AgInMn2Te4 (space group I-42m, no. 121), ε_biax = +1.5% in the (001) plane / LDA / calculated VBM–CBM gap: 1.00 eV
AsGaInP (space group P2221, no. 17) / HSE06 / calculated VBM–CBM gap: 1.18 eV